Calculated properties

With HSE06, we obtain for VZr2HfN4 [Pmmm] (remark: doubtful: it includes the strain energy of another functional's geometry) a ΔE_f of -1.71 eV atom⁻¹.
Calculations on Sr2MgP2 [Cmc21] with PBEsol yield a lowest ω_opt(Γ) (< 0 if imaginary) of 85.36 cm^-1, an average high-frequency dielectric constant of 8.059, an isotropic average of the lattice thermal conductivity tensor at 300 K of 3.319 W m-1 K-1, a mean phonon thermal conductivity κ_ph at 300 K, excluding phonon-isotope scattering of 3.345 W m-1 K-1 and an orientationally averaged refractive index in the long-wavelength limit of 2.839.
With r2SCAN, we obtain for GaGeO3 [P-31m] (-1.2% uniaxial strain along [11-20]) a theoretical E_g of 3.06 eV.
Calculations on 2H-tungsten disulfide [P6_3/mmc] (+2.25% uniaxial strain along [11-20], other dimensions held) with vdW-DF-cx yield a strain energy per atom of 6.551 meV per atom and a uniaxial normal stress (compression negative) of 5.141 GPa.
Calculations on RhTi3 [Cmcm] with LDA yield a volume per atom of 14.7 Å³ per atom.
Calculations on Al6ZnCuLa2 [P4mm] with r2SCAN yield a ΔE_f of -0.50 eV atom⁻¹.
Calculations on GaBNAs [P-6m2] with PET-OMAD-S+D3(BJ) (machine-learned potential) (remark: doubtful: it relaxed to a cell whose proportions differ from the given one's by over 8%) yield an elastic stiffness constant C44 of 2.10 GPa and a VRH Poisson's ratio of 0.309.
Calculations on MoWHg2N4 [P-6m2] with PBEsol yield a DOS within ~0.2 eV of E_F of 0.353 states/eV per atom.
Calculations on AlPtSi [F-43m] with SG4 yield a volume per atom of 16.1 Å³ per atom.
Calculations on strontium aluminum tantalate (Sr2AlTaO6) [I4/m] with SCAN0 yield a theoretical E_g of 6.32 eV.
Calculations on ZrNiF6 [R-3] with LDA yield a maximum atom-resolved spin moment of 1.685 μ_B.
Calculations on In2Cu [P4/nmm] (on the lattice of AuIn2) with r2SCAN yield a DOS within ~0.2 eV of E_F of 0.409 states/eV per atom, a directionally averaged bare plasma frequency of 7.856 eV, an ab-plane unscreened plasma frequency of 8.028 eV, a ħω_p,c of 7.499 eV, a bulk resistivity × MFP, directional mean of 9.814 10⁻¹⁶ Ω m² and a product of resistivity and electron mean free path in the ab plane of 9.556 10⁻¹⁶ Ω m².
With SevenNet-l3i5 (machine-learned potential), we obtain for PdHfHg [P4/nmm] an elastic stiffness constant C44 of 16.52 GPa, a VRH Poisson's ratio of 0.376, a longitudinal acoustic velocity (polycrystalline average) of 2.786 km/s, a transverse wave speed c_T in a polycrystalline solid of 1.241 km/s and a Debye temperature Θ_D from the average sound velocity of 153.5 K.
With HSE06, we obtain for SrMgScPt2 [F222] a volume per atom of 22.5 Å³ per atom.
With r2SCAN, we obtain for Zn2CdSTeSe [C2] a theoretical E_g of 1.35 eV.
With PBEsol, we obtain for GaCu2LaGe [I4mm] a DOS within ~0.2 eV of E_F of 0.376 states/eV per atom, a G_Hill of 47.46 GPa, a modulus of elasticity (Hill average) of 123.2 GPa, an elastic stiffness constant C11 of 181.4 GPa, an elastic stiffness constant C12 of 47.78 GPa and an elastic stiffness constant C13 of 78.56 GPa.